Ga$_{2}$AlIr$_{6}$Ca$_{6}$ (No. 71) | hybrid DFT (HSE06) (remark: doubtful: it includes the strain energy of another functional's geometry) | mixing energy relative to Ca$_{2}$Ir$_{2}$Ga and Ca$_{2}$Ir$_{2}$Al in the Immm structure: -0.102 meV atom⁻¹
Cr$_{3}$Mo$_{4}$ (No. 139), iron atom occupying a chromium lattice site (8-fold site), sublattice concentration 1/15 | DFT (r2SCAN) | lattice constant a: 3.033 angstrom | c: 21.18 angstrom | avg. dopant–NN distance (8 neighbors): 2.624 angstrom | ΔV/V (per-atom volumes): 0.090 %
CuI$_{2}$O$_{6}$ (No. 11), neutral missing oxygen atom (site 3 of 4), calculated in a cell of 36 atoms | r2SCAN+D3(BJ) | avg. 1NN radial relaxation around the defect (+ outward, − inward): -0.176 angstrom | largest displacement magnitude among host-lattice atoms: 0.339 angstrom
Zn$_{2}$IrGe, film with its surfaces parallel to the (0001) planes, slab thickness of about 8 Å, surface indexed in the ordered cell | DFT (r2SCAN) | work function φ: 3.90 eV
NbZr$_{3}$C$_{2}$N$_{2}$ (No. 166), (11-20)-oriented surface, t$_{film}$ = 4.8 Å | r2SCAN+SOC | electronic density of states near the Fermi level (within about 0.2 eV): 0.411 states/eV per atom
KGeF$_{3}$ (No. 11), neutral interstitial potassium, calculated in a cell of 30 atoms | DFT (r2SCAN) | total magnetic moment per cell: 0.999 μB | max. atomic spin moment m$_{s}$: 0.081 μB
AlNi$_{5}$ (No. 189) | EAM (force field) (remark: without LO-TO splitting) | highest optical phonon frequency at Γ: 359 cm⁻¹
RbKAuBi (Ama2), Te substituting for Bi, 1 in 8 | r2SCAN+D4 (remark: doubtful) | total magnetic moment per cell: 0.499 μB | max. atomic spin moment m$_{s}$: 0.040 μB
Ir$_{2}$LaB$_{2}$N (No. 139), rhodium atom occupying an iridium lattice site, sublattice concentration 1/10 | DFT (LDA) | electronic density of states near the Fermi level (within about 0.4 eV): 0.193 states/eV per atom
Bi$_{6}$In$_{8}$Mg (No. 148), neutral interstitial indium, 30-atom cell, chemical potentials of the pure elements | BEEF-vdW (remark: doubtful: it includes the strain energy of another functional's geometry) | defect formation energy: 0.09 eV
Ga$_{4}$Cu$_{2}$YCa (No. 38), (110)-oriented surface, t$_{film}$ = 8.9 Å | vdW-DF3-opt1 | work function φ: 3.49 eV
Sc4InGeC2 (P-6m2), (11-20) surface, 8.2 Å film | HSE12+SOC | work function φ: 2.95 eV
Co2PtNi4 (Imm2), (010) surface, 5.2 Å film | PET-OMat-S (machine-learned potential) | specific surface energy: 2.37 J/m²
AuTa (No. 123), (101)-oriented surface, t$_{film}$ = 11.8 Å | DFT (LDA) | electronic density of states near the Fermi level (within about 0.2 eV): 0.767 states/eV per atom
Ca2Pt7GaP3 (I-4m2), neutral Ga-on-Pt antisite (site 1 of 4), 26-atom cell | DFT (r2SCAN) | avg. 1NN radial relaxation around the defect (+ outward, − inward): -0.036 angstrom | largest displacement magnitude among host-lattice atoms: 0.226 angstrom
ZnHgS$_{2}$ (No. 33) | SevenNet-0+D3(BJ) (machine-learned potential) | formation energy: -0.52 eV atom⁻¹
cubic zinc nitride, lithium atom occupying a zinc lattice site, sublattice concentration 1/24 | PET-OMat-S (machine-learned potential) | substitutional energy: -0.88 eV
σ-nickel pyrophosphate (No. 14), (010)-oriented surface, t$_{film}$ = 4.9 Å | BEEF-vdW (remark: not the ground state) | total magnetic moment per atom: 0.36 Bohr magnetons per atom
Hg$_{3}$Cd$_{4}$S$_{6}$Se (No. 1), tellurium atom occupying a sulfur lattice site (site 6 of 6), sublattice concentration 1/12 | hybrid DFT (HSE06) (remark: doubtful: it includes the strain energy of another functional's geometry) | substitutional energy: 0.30 eV
Pt$_{4}$V (No. 12), tungsten atom occupying a vanadium lattice site, sublattice concentration 1/6 | DFT (r2SCAN) | substitutional energy: 0.61 eV
CaTaIr (P4/nmm), (100) surface, 6.7 Å film | BEEF-vdW | electronic density of states near the Fermi level (within about 0.2 eV): 1.284 states/eV per atom
AgAuRhY (No. 47), cadmium atom occupying a silver lattice site, sublattice concentration 1/8 | hybrid DFT (HSE06) | substitutional energy: 0.32 eV
SnMnTl$_{2}$Te$_{4}$ (No. 121), (100)-oriented surface, t$_{film}$ = 12.6 Å | HISS (remark: not the ground state) | valence band maximum below the vacuum level: 5.96 eV
CuYP (No. 109) | MACE-MPA-0 (machine-learned potential) | minimum optical phonon frequency ω$_{min}$ at the Γ point (imaginary modes negative): 100.2 cm⁻¹